Calculated properties

one H atom on free-standing graphene with a divacancy, at the transition state for passing through by r2SCAN+rVV10 -> highest harmonic vibrational frequency of the guest (sheet fixed) 2940 cm⁻¹, 2nd highest harmonic vibrational frequency of the guest (sheet fixed) 1141 cm⁻¹, 3rd highest harmonic vibrational frequency of the guest (sheet fixed) 778 cm⁻¹
one Ne atom on free-standing monolayer 1H-MoS2 with a vacancy of one Mo and three of its S neighbours (cut from the upper face), TS geometry for crossing the membrane by r2SCAN+rVV10 (remark: the defect has reconstructed, with an atom moved to another site) -> highest harmonic vibrational frequency of the guest (sheet fixed) 317 cm⁻¹, 2nd highest harmonic vibrational frequency of the guest (sheet fixed) 180 cm⁻¹, imaginary frequency along the reaction coordinate with the sheet fixed 117 cm⁻¹